{"compound": "fcc-Rh(111)/C49-ZrSi2(001) interface", "system": "listed bottom to top, common cell with 17:4 surface unit cells, peak strain 2.2%, successive crystals' close-packed directions rotated 11°", "method": "DFT (r2SCAN)", "remark": "this method missed its lab check; an idealized interface; it has moments that may be an artifact", "work of adhesion of ZrSi2 on Rh [J m-2]": 3.82}
{"compound": "Pca2₁ HfO2 with 6.25% Si on the cation sites", "system": "(111) growth plane, -1% biaxial strain, disorder represented by a single quasi-random Hf30Si2O64 supercell", "method": "r²SCAN+rVV10", "mean atomic charge of Si from Bader analysis [e]": 3.31, "mean atomic charge of Hf from Bader analysis [e]": 2.73, "mean atomic charge of O from Bader analysis [e]": -1.38}